With r²SCAN, with a whole hole, we obtain for Na2Mg3Pb2 [Ibam] (element: Mg, hole: whole) a first inflection of the Mg K edge with a whole hole of 1304.2 eV, a first peak of the Mg K edge with a whole hole of 1306.4 eV, a cross-section at the first peak of the Mg K edge with a whole hole of 0.227 Mb and a tallest peak of the Mg K edge with a whole hole of 1306.4 eV.